DD-PBE0 on HSE06 geometries gives the C(O)–Si(Hf) center in Hf1 O2 [Pca2₁, #29] (charge +1, spin 1/2, on the O site with 4 Hf at a mean 2.18 Å, about C1 symmetry, nucleus: Hf with 7 O at 2.01 to 2.36 Å, 3.23 Å from the atom with the most spin) (remark: the electron may be partly the host's own) a net spin on the atom (in its Voronoi cell) of 0.009 electrons. r2SCAN on HSE06 geometries predicts that Mg on Si's site next to Ti on Si's site in 4H-SiC [P63mc] (4H polytype, charge 0, spin 1, on the quasi-cubic site of Si and the quasi-cubic site of Si, about C1 symmetry, nucleus: Ti with 4 C at 1.91 to 2.03 Å, part of the defect, 4.98 Å from the atom with the most spin) (remark: the ground state is unsure) has a net spin on the atom (in its Voronoi cell) of 0.038 electrons. r2SCAN on HSE06 geometries predicts that the F(O)–Ti(Zr) center in m-ZrO₂ (charge 0, spin 1/2, on the O site with 3 Zr at a mean 2.09 Å, about C1 symmetry, nucleus: Zr with 7 O at 2.07 to 2.26 Å, 3.41 Å from the atom with the most spin) has a net spin on the atom (in its Voronoi cell) of 0.007 electrons. DD-PBE0 on HSE06 geometries predicts that the Al(Si)–Se(Si) center in Si (charge 0, spin 1/2, about C3v symmetry, nucleus: Si with 4 Si at 2.36 Å, 3.86 Å from the atom with the most spin, mean of 3 alike) (remark: probably depends on the cell's size) has a net spin on the atom (in its Voronoi cell) of 0.008 electrons. PBEsol on HSE06 geometries predicts that the F(O)–La(Zr) center in Hf1 O4 Zr1 [Pc, #7] (polar orthorhombic phase, Hf and Zr in alternate (001) planes, charge +1, spin 1/2, on the O site with 2 Hf and 1 Zr at a mean 2.11 Å, about C1 symmetry, nucleus: F with 2 Hf at 2.11 to 2.19 Å and 1 La at 2.47 Å, part of the defect, 3.42 Å from the atom with the most spin) (remark: a lower, rearranged state exists) has a net spin on the atom (in its Voronoi cell) of 0.000 electrons.